DFT results

Formula  Case  Functional  Remark  Isotropic hf interaction constant a of ⁶⁹Ga [MHz]  Axial hyperfine coupling constant b of ⁶⁹Ga (with A∥ = a + 2b) [MHz]
gallium(III) nitride  $\mathrm{Mn_{Ga}}$-$\mathrm{As_{N}}$ associate, charge 0, spin 2, about C3v symmetry, nucleus: Ga with 4 N at 1.94 to 2.01 Å, 4.55 Å from the atom with the most spin  hybrid DFT (HSE06)  the isotropic part lacks core polarization  5.87  0.37